## a-InGaZnO4 (cooling rate 270 K/ps), O atom (bonded to 3 In; to 4 In without the defect; 3.50 Å from the defect) at interstitial H (charge -1; as H on metal; nearest metals Zn at 1.7 Å, In at 1.8 Å, Ga at 2.5 Å, Zn at 3.3 Å and Zn at 3.3 Å)
r2SCAN results
remark: such values missed their lab check; a learned potential made the glass; usually not the lowest form at this charge; the sign means little, as η is near 1
¹⁷O C_Q: -3.94 MHz
electric field gradient asymmetry parameter: 0.97